amorphous InGaZnO4, O atom (bonded to 3 In and 1 Zn at 2.06 to 2.20 Å), defect-free, quenched sample 3 | HSE06 on r2SCAN geometries (remark: such values missed their lab check; a learned potential made the glass) | C_Q(¹⁷O) 2.12 MHz
hydroxylated α-Al$_2$O$_3$(0001) termination with 15.3 μ-OH/nm², Al atom (bonded to 3 Br, and to 3 O of the surface) of intact adsorbed AlBr3, 0.73 nm⁻² coverage | r2SCAN ΔSCF on r2SCAN+rVV10 geometries (remark: its lab check passed, but had no case like this) | Al 2p3/2 CLS relative to the substrate component 1.26 eV | Al 2p3/2 XPS shift due to initial-state effects, measured from the substrate's own peak 1.50 eV | Al 2p3/2 core-level shift from the substrate line (final-state part only) -0.24 eV
substitutional fluorine impurity (F_O) in amorphous In-Ga-Zn-O of composition In:Ga:Zn = 10:1:1, O site originally coordinated by Ga (1.87 Å) and two In (2.19, 2.31 Å), E$_F$ at the CBM, referenced to ½F$_2$ and ½O$_2$ | r2SCAN (remark: a learned potential made the glass; not checked against measurements; one site in one model) | E^f (q = +1) -1.48 eV
reaction Ti(N(CH3)2)2Cl2* → Ti(N(CH3)2)Cl2* + N(CH3)2* on Al-terminated Al3Ti(110) | rev-vdW-DF2 (remark: this method missed its lab check) | E$_a$ from the adsorbed reactant 0.66 eV | transition-state energy relative to the gas-phase reactant -1.52 eV
La4Sb3 in I-43d, r2SCAN structure | r2SCAN (remark: without dispersion, so weakly bound layers or chains may lie too far apart) | product of bulk resistivity and electron mean free path, ρ₀λ, for constant mean free path 25.7 ×10⁻¹⁶ Ω m²
amorphous SiO$_2$ with a free OH density of 1.4 nm⁻², etch step (*O)3Si(OH) + HF(g) → (*O)3SiF + H2O(g) (HF replacing OH), surface Si with pre-reaction bonds to O of 1.62, 1.63, 1.65 and 1.66 Å, of which the 1.62 Å one breaks, lateral cell area 1.45 nm² | transition-state theory on HSE06-D3(BJ)//r2SCAN+rVV10 (remark: r2SCAN+rVV10 missed its lab check on barriers; one patch of a glass that a learned potential made; one site of one small amorphous model; the surface is metastable, as it has a lower form) | log10 of the reaction rate per free site in s⁻¹ from the gas phase at 1 Torr and 25 °C -8.0 | log10 of the reaction rate per free site in s⁻¹ from the gas phase at 1 Torr and 250 °C -3.6 | log10 of the reaction rate per free site in s⁻¹ from the gas phase at 1 Torr and 600 °C -1.2 | log10 of the rate constant in s⁻¹ for reaction from the adsorbed state at 25 °C -5.0 | log10 of the rate constant in s⁻¹ for reaction from the adsorbed state at 250 °C 2.2 | log10 of the rate constant in s⁻¹ for reaction from the adsorbed state at 600 °C 5.9
bcc Mo(110) / Nb-terminated A15 Nb3Al(001) junction, stack given from the bottom up, 12/3 in-plane cell matching, maximum strain 2.6%, parallel close-packed rows | PBEsol (remark: the same calculation in r2SCAN missed its lab check; an idealized interface) | work of adhesion between lower molybdenum and upper Nb$_3$Al 5.15 J m⁻²
the gas-phase dissociative ionization e⁻ + WCl5(NCMe) → WCl5 + MeCN⁺ + 2 e⁻, NCMe: acetonitrile | r2SCAN-D4//ωB97X-D3(BJ) (remark: not checked against measurements) | thermochemical onset at 0 K 12.53 eV
polar orthorhombic (Pca21) HfO2 with La on 6.25% of the cation sites and Nb on 6.25% of the cation sites, (001) film at 0% biaxial strain, one quasi-random Hf28La2Nb2O64 cell | PBEsol (remark: not checked against measurements) | a 5.252 Å | b-axis lattice constant 5.056 Å | unit-cell dimension along the c axis 5.078 Å
bare Mo(110), surface Mo atom (bonded to 10 Mo, and to 2 C of the adsorbate; 0.1 Å above the adsorbate-free surface's top heavy atom; one of 2 alike) beside intact adsorbed RuCp2, coverage 0.89 per nm² | r2SCAN on r2SCAN+rVV10 geometries (remark: partly dissociated, with a bond stretched by over 18%) | net Bader charge of the molybdenum atom in the ground state 0.22 e | Bader charge of Mo with the core hole (hole charge included) -0.22 e
gaseous dichloro(methyl)aluminium (AlMeCl2), Al atom (bonded to C and 2 Cl), molecule in vacuo | PBEsol ΔSCF on r2SCAN+rVV10 geometries (remark: its lab check passed, but lacked some of these elements; its calibration, in a metal, may not carry over) | Al 2p3/2 photoelectron peak position on a vacuum-referenced binding-energy scale calibrated with one experimental line 81.39 eV
interstitial H in amorphous In-Zn oxide (In:Zn = 2:1), 168-atom sample no. 4 | HSE06 (remark: a learned potential made the glass; the activation energy is too high, to judge by measurements) | long-range migration barrier from the lowest-energy site, charge state +1 1.40 eV
pristine RuAl(110), intact adsorbed InMe3, 1.00 nm⁻² coverage | r2SCAN on r2SCAN+rVV10 geometries (remark: at best metastable, as a reacted form is lower) | Φ_(surface+adsorbate) 4.32 eV
reaction of the OH⁻ ion with Ge(SiH$_3$)(OH)$_2$-H (a cluster model of SiGe) in water that breaks the Ge-H bond, explicit solvation by 3 further H2O, 1 mol dm⁻³ etchant, by an associative mechanism | ωB97M-V/SMD//B3LYP-D4 (remark: this method missed its lab check; ωB97M-V's barriers for Ge and SiGe are far above those from measured etch rates) | gas-phase electronic component of the free-energy barrier at 25 °C -48.4 kJ mol⁻¹ | continuum solvation contribution to ΔG‡ at 25 °C 73.7 kJ mol⁻¹ | ΔZPE term of the free-energy barrier ΔG‡ at 25 °C 2.1 kJ mol⁻¹ | thermal enthalpy term in the activation free energy at 25 °C -5.8 kJ mol⁻¹ | entropic contribution (−TΔS‡) to the Gibbs free energy of activation at 25 °C 65.3 kJ mol⁻¹
reaction cyclo[C(CH3)CH2CH2CHCH]* → MeCpH* + H* on Al/Sc-terminated Al3Sc(111), MeCpH: 1-methylcyclopentadiene | optB88-vdW//rev-vdW-DF2 (remark: not checked against measurements) | reaction energy with each species adsorbed separately -0.10 eV
gas-phase ion-pair formation e⁻ + Zr(NCO)(OMe)3 → Zr(OMe)3⁺ + NCO⁻ + e⁻ | B2GP-PLYP-D3(BJ)//ωB97X-D3(BJ) (remark: not checked against measurements) | thermochemical onset at 0 K 7.64 eV
pristine Ru(0001), reaction TaCl5 → TaCl4* + Cl*, 1.01 nm² surface unit cell | optB88-vdW//r2SCAN+rVV10 (remark: r2SCAN+rVV10 missed its lab check on barriers) | activation barrier from the adsorbed state 0.13 eV | E$_{TS}$ relative to the separated reactants -3.22 eV
hydrogen-covered 4H-SiC(0001), reaction CH4(g) + H* → CH3* + H2(g) (exchange with a surface group; the two bonds swap partners) at a surface Si atom, surface cell area 0.98 nm² | ωB97M-V//r2SCAN+rVV10 with a CCSD(T) cluster correction (remark: not checked against measurements) | energy of adsorption before reaction, with negative values for bound states -0.11 eV | reaction energy after desorption of the gaseous product, relative to the separated reactants 0.14 eV | reaction energy ΔE, separated reactants → adsorbed products (before desorption) 0.10 eV | energy cost of desorbing the gaseous product from the surface 0.05 eV
gas-phase dissociation ScCl2(OMe)⁻ → ScCl2 + OCH3⁻ | ωB97M-V//ωB97X-D3(BJ) (remark: not checked against measurements; unsure, as CCSD(T) disagrees) | dissociation energy at 0 K 4.75 eV
m-ZrO$_2$, vacancy-mediated Si diffusion on the Zr sublattice, path: the lowest for long-range travel within one plane, charge -4 | r2SCAN (remark: a rival form or path lies close; it may have changed its form; not checked against measurements) | E$_m$ at -2% biaxial (001) in-plane strain 4.176 eV
an O vacancy in amorphous In-Ga-Zn oxide (In:Ga:Zn = 2:1:2), mean over sites | HISS + transition-state theory with r2SCAN prefactors (remark: a learned potential made the glass; not checked against measurements) | log10(k/s⁻¹) for the lowest-barrier vacancy jump at 100 °C, q = +2 4.2 | log10(k/s⁻¹) for the lowest-barrier vacancy jump at 250 °C, q = +2 6.8 | log10(k/s⁻¹) for the lowest-barrier vacancy jump at 400 °C, q = +2 8.2
β-Ga$_2$O$_3$ in C2/m, point defect Mg$_{Ga}$, charge +1, spin 1, on the Ga site with 6 O at a mean 2.00 Å, about C1 symmetry, nucleus: Ga with 4 O at 1.81 to 1.90 Å, 3.34 Å from the atom with the most spin | DD-PBE0 on HSE06 geometries (remark: the isotropic part lacks core polarization) | ⁶⁹Ga isotropic hyperfine coupling -29.4 MHz | dipolar hyperfine coupling T(⁶⁹Ga) (A∥ = A$_{iso}$ + 2T) -0.51 MHz
uncharged aqueous species [Ge(C$_3$H$_4$O$_3$)(OH)$_2$(H$_2$O)], trigonal bipyramidal, singlet, ligand bound by 1 alcohol O and 1 carboxyl O; ligand, in any protonation state: L-lactate | B3LYP-D4/C-PCM with 12 explicit outer waters | mean bond length from Ge to the ligand's alcohol O 1.808 Å | mean length of the Ge–O bonds to the ligand's carboxyl donors 1.936 Å | Ge–O(H) bond length (avg.) 1.788 Å | d$_{avg}$(Ge–OH₂) 1.938 Å | number of H-bonds donated by the solute to the outer waters 4 | total number of HBs accepted from the outer solvating waters 4
gaseous PdCp(OH), name: (cyclopentadienyl)(hydroxo)palladium | r2SCAN-D4//ωB97X-D3(BJ) (remark: not checked against measurements) | negative-ion vertical detachment energy 2.12 eV
ZrF(OH)$_2$⁻ formation by electron attachment to gas-phase ZrF$_2$(OH)$_2$ with loss of a neutral fluorine atom | r2SCAN-D4//ωB97X-D3(BJ) (remark: not checked against measurements) | thermochemical onset at 0 K 6.31 eV
Mg-Hf co-doped h-BN-like Al$_{0.67}$Sc$_{0.33}$N (8.33% Mg, 8.33% Hf of cation sites), constrained to be planar, fully relaxed Al$_{24}$Sc$_{16}$Hf$_4$Mg$_4$N$_{48}$ supercell, one special quasi-random structure | r2SCAN+rVV10 | V per cation 22.93 Å^3 | axial ratio 1.248
Ga-Zn-O in the amorphous phase (Ga:Zn at. ratio 5:1), hydroxyl's O at interstitial H (charge -1; with two electrons trapped on metals) | r2SCAN (remark: such values missed their lab check; a learned potential made the glass; some sites may ionize in a larger cell; some sites include a lasting rearrangement of the glass; most sites are probably less stable than at charge +1) | ¹⁷O C_Q magnitude (mean of 8 sites) 7.05 MHz | smallest magnitude of C_Q = e²qQ/h for ¹⁷O among 8 sites 6.25 MHz | ¹⁷O NMR quadrupolar coupling magnitude abs(C_Q), highest of 8 sites 7.92 MHz | 1σ variation over 8 sites in the unsigned ¹⁷O NMR quadrupolar coupling C_Q 0.61 MHz | size of the quadrupole coupling C_Q of ¹⁷O (mean over the 4 sites where it's bonded to 2 Ga) 6.91 MHz | mean abs(C_Q) of ¹⁷O bonded to 1 Ga and 1 Zn (3 sites) 7.29 MHz
a single Cu adatom on Pd(110) | PBEsol (remark: the same calculation in r2SCAN+rVV10 missed its lab check on barriers) | minimum activation energy for surface diffusion by hopping 0.419 eV | adatom migration barrier for hopping in the second most favourable direction 1.384 eV | surface exchange barrier 0.591 eV
elementary step CH$_3$N(CH$_2$)CHCHN(CH$_2$)CH$_2$* → CH$_3$N(CH)CHCHN(CH$_2$)CH$_2$* + H* on the Ni-terminated (100) surface of δ-Ni$_2$Si (axes b < a < c) | rev-vdW-DF2 | TS C···H distance (bond cleavage) 1.79 Å | modulus of the imaginary harmonic frequency of the transition structure on a rigid slab 559 cm^-1 | net adsorbate charge at the transition state from Bader analysis -0.74 e | zero-point vibrational energy correction to the forward reaction barrier -0.15 eV
amorphous Si$_3$N$_4$, surface groups: 4.3 NH$_2$/nm² + 4.3 NH/nm², reaction N-H* + Ru(tmm)(CO)3 → N-Ru(CO)3(tmm·H)* (Ru(tmm)(CO)3 = tricarbonyl(trimethylenemethane)ruthenium) at a full inhibitor layer of acetic acid (bound by AcOH + NH2* → C2H3O2* + NH3; 4.3 per nm²), less one molecule per cell,, 1.16 nm² surface unit cell | rev-vdW-DF2//r2SCAN+rVV10 (remark: not checked against measurements; its edge-sharing tetrahedra may be unusually reactive; one patch of a glass that a learned potential made; the slab has a lower form) | reaction energy with the products still adsorbed, referenced to the separated reactants 0.64 eV
otherwise H-terminated Si(001)-2×1, band of the bend of OH bonded to Ge (one mode per cell) at the reacting site after the step H2O(g) → OH* + H* (at the two atoms of one dimer (bare Ge and bare Ge)), 2.4 nm² supercell | PBEsol (remark: not checked against measurements; the product may have lower forms) | surface-normal component of the infrared intensity per cell 34 km/mol
amorphous HfO$_2$ with 6.7×10¹⁴ OH/cm², reaction [C2H2N3]* + Hf(NMe2)4 → NMe2* + [C2H2N3]Hf(NMe2)3* (Hf(NMe2)4 = tetrakis(dimethylamido)hafnium) at a full inhibitor layer of 1,2,4-triazole (bound by triazole + OH* → C2H2N3* + H2O; 4.2 per nm²), less one molecule per cell,, 1.19 nm² surface unit cell | rev-vdW-DF2//r2SCAN+rVV10 (remark: not checked against measurements; from a constrained structure, not a true saddle; one patch of a glass that a learned potential made) | E$_{TS}$ relative to the separated reactants 0.24 eV | activation barrier from the adsorbed state 1.26 eV